Computed values

Compound & Space group & Case & Method & Result \\
\hline
Zn$_{3}$Sn$_{2}$Te$_{5}$ & #12 & - & r2SCAN & density of electronic states g(E) within roughly 0.2 eV on either side of the Fermi level 0.232 states/eV per atom \\
PdSiS$_{3}$ & #12 & under uniaxial strain of -1.5% in the [010] direction & r2SCAN+rVV10 & maximum first-shell bond length around silicon 2.146 angstrom; average transverse strain 0.461 % \\
NbRuIr & P63/mmc & - & r2SCAN & mean atomic volume 15 Å3/atom \\
HgSc₂SeTe₃ & P1 & - & PBEsol & K$_{0}$ 20 GPa \\
Zr$_{6}$CN$_{5}$ & #155 & lattice fixed to that of Nb$_{6}$CN$_{5}$ & r2SCAN+rVV10 & density of electronic states g(E) within roughly 0.4 eV on either side of the Fermi level 0.496 states/eV per atom \\
In$_{3}$Te$_{4}$ & #166 & biaxially strained by +0.5% in the (0001) plane & r2SCAN+D3(BJ) & density of electronic states g(E) within roughly 0.2 eV on either side of the Fermi level 0.203 states/eV per atom; strain energy per atom 0.442 meV per atom; mean in-plane stress σ$_{∥}$ (positive = tensile) 0.395 GPa \\
Hf$_{3}$VN$_{4}$ & #25 & - & r2SCAN & λ 0.901; mean free path of electrons at 300 K 2.185 nm \\
InAl$_{2}$N$_{3}$ & #119 & under uniaxial strain of +3% in the [110] direction & PBEsol & calculated direct band gap 1.627 eV \\